HSE06 gives Au replacing Ge in argutite (GeO2) (charge -1, spin 1, about D2h symmetry, nucleus: Ge with 6 O at 1.81 to 1.92 Å, 3.47 Å from the atom with the most spin, mean of 4 alike) a quadrupole coupling eQVzz/h of ⁷³Ge of 31.8 MHz, a field-gradient asymmetry η of 0.42, a net spin on the atom (in its Voronoi cell) of 0.003 electrons, a net s spin on the atom (in its PAW sphere) of 0.002 electrons, a net p spin on the atom (in its PAW sphere) of 0.002 electrons and a net d spin on the atom (in its PAW sphere) of 0.001 electrons.